{"formula": "clean Ru(0001) vs. amorphous SiO2 with 4.1 OH/nm²", "case": "initial uptake of tetrakis(dimethylamido)titanium after the inhibitor aniline (100 Pa; a layer with a one-molecule gap in each cell wherever it stays), p_precursor = 10 Pa", "xc": "transition-state theory on rev-vdW-DF2//r²SCAN+rVV10 (no better than guessing on published processes)", "remark": "this method missed its lab check on sticking probabilities; first steps on ideal surfaces, not a film's selectivity; one patch of a glass that a learned potential made; the slab has a lower form; this approach missed its lab check on selectivity; uptake on Ru(0001) may be too high; uptake on SiO2 may be too high", "log10 of the uptake selectivity for Ru(0001) over SiO2 (ratio of rates) at 150 °C": 0.0, "log10 of the uptake selectivity for Ru(0001) over SiO2 (ratio of rates) at 250 °C": 0.4, "log10 of the uptake selectivity for Ru(0001) over SiO2 (ratio of rates) at 350 °C": 1.8}